r²SCAN + T-matrix and Boltzmann transport gives C-site B in 4H-silicon carbide (4H polytype, quasi-cubic (k) C site, charge -1, no free-carrier scattering, 1e20 defects/cm³, 300 K, relaxation-time approximation) (remark: this method missed its lab check on dopants that give free carriers; the defect's scattering is probably a little low; the change in the bonds probably reaches beyond the atoms calculated) a phonon frequency (below which 50% of the heat is carried) of 4.7 THz and a phonon mean free path (below which 50% of the heat is carried) of 920 nm.
r²SCAN + T-matrix and Boltzmann transport predicts that Al-site Hf in aluminum arsenide (charge +1, no free-carrier scattering, 1e20 defects/cm³, 300 K, relaxation-time approximation) (remark: this method missed its lab check on dopants that give free carriers; the defect's scattering is probably a little low) has a phonon frequency (below which 50% of the heat is carried) of 2.5 THz and a phonon mean free path (below which 50% of the heat is carried) of 82 nm.
HSE06 (partly with r²SCAN force constants) + T-matrix and Boltzmann transport gives interstitial Li in zinc-blende GeSi [F-43m] (ordered model, charge +1, no free-carrier scattering, 1e20 defects/cm³, 300 K, relaxation-time approximation) (remark: the same calculation in r2SCAN missed its lab check on dopants that give free carriers; the real, disordered material conducts heat much less well) a phonon frequency (below which 50% of the heat is carried) of 1.9 THz and a phonon mean free path (below which 50% of the heat is carried) of 1000 nm.
HSE06 (partly with r²SCAN force constants) + T-matrix and Boltzmann transport predicts that Al-site Mn in aluminum nitride (charge +2, 2 unpaired electrons, no free-carrier scattering, 1e20 defects/cm³, 300 K, relaxation-time approximation) (remark: the same calculation in r2SCAN missed its lab check on dopants that give free carriers; the defect's scattering is probably a little low; leaves out scattering by the defect's spin or reorientation) has a phonon frequency (below which 50% of the heat is carried) of 3.5 THz and a phonon mean free path (below which 50% of the heat is carried) of 580 nm.
HSE06 (partly with r²SCAN force constants) + T-matrix and Boltzmann transport predicts that interstitial Fe in cubic boron nitride [F-43m] (charge +2, no free-carrier scattering, 1e20 defects/cm³, 300 K, relaxation-time approximation) (remark: the same calculation in r2SCAN missed its lab check on dopants that give free carriers; the defect's scattering is probably a little low; from a small supercell, whose images affect the defect strongly; rough, as a distortion around the defect is nearly unstable) has a phonon frequency (below which 50% of the heat is carried) of 12 THz and a phonon mean free path (below which 50% of the heat is carried) of 48 nm.
PBEsol (partly with r²SCAN force constants) + T-matrix and Boltzmann transport predicts that O-site H in baddeleyite-type hafnium oxide (threefold O site, charge -1, H relaxed off the site, no free-carrier scattering, 1e20 defects/cm³, 300 K, relaxation-time approximation) (remark: the same calculation in r2SCAN missed its lab check on dopants that give free carriers; the defect's scattering is probably a little low; the change in the bonds probably reaches beyond the atoms calculated; the host's anharmonic force constants fit less well than usual; rough, as an atom is too loosely held to be harmonic) has a phonon frequency (below which 50% of the heat is carried) of 2.1 THz and a phonon mean free path (below which 50% of the heat is carried) of 30 nm.
HSE06 (partly with r²SCAN force constants) + T-matrix and Boltzmann transport gives N-site O in beta-silicon nitride [P6_3/m] (2c (on the threefold axis) N site, charge -1, no free-carrier scattering, 1e20 defects/cm³, 300 K, relaxation-time approximation) (remark: the same calculation in r2SCAN missed its lab check on dopants that give free carriers; the defect's scattering is probably a little low; this method makes the pure crystal's conductivity far too high) a phonon frequency (below which 50% of the heat is carried) of 3.5 THz and a phonon mean free path (below which 50% of the heat is carried) of 390 nm.
PBEsol (partly with r²SCAN force constants) + T-matrix and Boltzmann transport predicts that As on In's site in wurtzite InN [P63mc] (charge +2, no free-carrier scattering, 1e20 defects/cm³, 300 K, relaxation-time approximation) (remark: the same calculation in r2SCAN missed its lab check on dopants that give free carriers; the defect's scattering is probably a little low; the host's gap nearly or wholly closes in this functional) has a phonon frequency (below which 50% of the heat is carried) of 1.6 THz and a phonon mean free path (below which 50% of the heat is carried) of 430 nm.
r²SCAN + T-matrix and Boltzmann transport predicts that a substitutional F dopant in cubic carbon [Fd-3m] (charge -1, 2 unpaired electrons, no free-carrier scattering, 1e20 defects/cm³, 300 K, relaxation-time approximation) (remark: this method missed its lab check on dopants that give free carriers; leaves out scattering by the defect's spin or reorientation) has a phonon frequency (below which 50% of the heat is carried) of 5.4 THz and a phonon mean free path (below which 50% of the heat is carried) of 1200 nm.
HSE06 (partly with r²SCAN force constants) + T-matrix and Boltzmann transport predicts that Al-site Rh in corundum (alumina) (neutral, 1e20 defects/cm³, 300 K, relaxation-time approximation) (remark: the same calculation in r2SCAN missed its lab check) has a phonon frequency (below which 50% of the heat is carried) of 4.3 THz and a phonon mean free path (below which 50% of the heat is carried) of 46 nm.
r²SCAN + T-matrix and Boltzmann transport gives B-site P in cubic boron arsenide (charge +1, 1 unpaired electron, no free-carrier scattering, 1e20 defects/cm³, 300 K, relaxation-time approximation) (remark: this method missed its lab check on dopants that give free carriers; leaves out scattering by the defect's spin or reorientation; rough, as its electronic state depends on the k-points) a phonon frequency (below which 50% of the heat is carried) of 4.7 THz and a phonon mean free path (below which 50% of the heat is carried) of 150 nm.
PBEsol (partly with r²SCAN force constants) + T-matrix and Boltzmann transport predicts that P on In's site in bixbyite In2O3 [Ia-3] (C2-symmetric In site, charge +2, no free-carrier scattering, 1e20 defects/cm³, 300 K, relaxation-time approximation) (remark: the same calculation in r2SCAN missed its lab check on dopants that give free carriers; the defect's scattering is probably a little low) has a phonon frequency (below which 50% of the heat is carried) of 1.1 THz and a phonon mean free path (below which 50% of the heat is carried) of 140 nm.
HSE06 (partly with r²SCAN force constants) + T-matrix and Boltzmann transport gives a vacancy on As's site in gallium arsenide (charge +1, no free-carrier scattering, 1e20 defects/cm³, 300 K, relaxation-time approximation) (remark: the same calculation in r2SCAN missed its lab check on dopants that give free carriers; the defect's scattering is probably a little low; a lower structure may have been missed; this charge state may not be the stable one) a phonon frequency (below which 50% of the heat is carried) of 1.1 THz and a phonon mean free path (below which 50% of the heat is carried) of 210 nm.
r²SCAN + T-matrix and Boltzmann transport gives Mg-site As in magnesium oxide (charge +1, no free-carrier scattering, 1e20 defects/cm³, 300 K, relaxation-time approximation) (remark: this method missed its lab check on dopants that give free carriers; the defect's scattering is probably a little low) a phonon frequency (below which 50% of the heat is carried) of 6.3 THz and a phonon mean free path (below which 50% of the heat is carried) of 31 nm.
PBEsol (partly with r²SCAN force constants) + T-matrix and Boltzmann transport predicts that F on P's site in zinc-blende BP [F-43m] (charge +1, 1 unpaired electron, F relaxed off the site, no free-carrier scattering, 1e20 defects/cm³, 300 K, relaxation-time approximation) (remark: the same calculation in r2SCAN missed its lab check on dopants that give free carriers; leaves out scattering by the defect's spin or reorientation; from a small supercell, whose images affect the defect strongly) has a phonon frequency (below which 50% of the heat is carried) of 2.6 THz and a phonon mean free path (below which 50% of the heat is carried) of 800 nm.
r²SCAN + T-matrix and Boltzmann transport predicts that O-site As in alpha-gallium oxide [R-3c] (charge -1, no free-carrier scattering, 1e20 defects/cm³, 300 K, relaxation-time approximation) (remark: this method missed its lab check on dopants that give free carriers; the defect's scattering is probably a little low) has a phonon frequency (below which 50% of the heat is carried) of 2.5 THz and a phonon mean free path (below which 50% of the heat is carried) of 40 nm.
r²SCAN + T-matrix and Boltzmann transport predicts that Al-site In in zinc-blende aluminum phosphide (neutral, 1e20 defects/cm³, 300 K, relaxation-time approximation) (remark: this method missed its lab check) has a phonon frequency (below which 50% of the heat is carried) of 4.0 THz and a phonon mean free path (below which 50% of the heat is carried) of 76 nm.
r²SCAN + T-matrix and Boltzmann transport gives As-site Sb in indium arsenide (neutral, 1e20 defects/cm³, 300 K, relaxation-time approximation) (remark: this method missed its lab check; the host's gap nearly or wholly closes in this functional) a phonon frequency (below which 50% of the heat is carried) of 1.0 THz and a phonon mean free path (below which 50% of the heat is carried) of 360 nm.
HSE06 (partly with r²SCAN force constants) + T-matrix and Boltzmann transport gives In-site Bi in indium phosphide (neutral, 1e20 defects/cm³, 300 K, relaxation-time approximation) (remark: the same calculation in r2SCAN missed its lab check; from a small supercell, whose images affect the defect strongly) a phonon frequency (below which 50% of the heat is carried) of 1.2 THz and a phonon mean free path (below which 50% of the heat is carried) of 210 nm.
HSE06 (partly with r²SCAN force constants) + T-matrix and Boltzmann transport gives In-site Ta in rhombohedral indium gallium zinc oxide [R3m] (ordered model, charge +2, no free-carrier scattering, 1e20 defects/cm³, 300 K, relaxation-time approximation) (remark: the same calculation in r2SCAN missed its lab check on dopants that give free carriers; the defect's scattering is probably a little low; the real, disordered material conducts heat much less well) a phonon frequency (below which 50% of the heat is carried) of 1.4 THz and a phonon mean free path (below which 50% of the heat is carried) of 230 nm.
HSE06 (partly with r²SCAN force constants) + T-matrix and Boltzmann transport gives interstitial Mo in silicon (neutral, 1e20 defects/cm³, 300 K, relaxation-time approximation) (remark: the same calculation in r2SCAN missed its lab check; from a small supercell, whose images affect the defect strongly) a phonon frequency (below which 50% of the heat is carried) of 1.4 THz and a phonon mean free path (below which 50% of the heat is carried) of 1600 nm.
PBEsol (partly with r²SCAN force constants) + T-matrix and Boltzmann transport gives Mg on Ge's site in diamond-cubic Ge [Fd-3m] (charge -2, no free-carrier scattering, 1e20 defects/cm³, 300 K, relaxation-time approximation) (remark: the same calculation in r2SCAN missed its lab check on dopants that give free carriers; the host's gap nearly or wholly closes in this functional; sensitive to a small gap between the defect's levels) a phonon frequency (below which 50% of the heat is carried) of 0.93 THz and a phonon mean free path (below which 50% of the heat is carried) of 640 nm.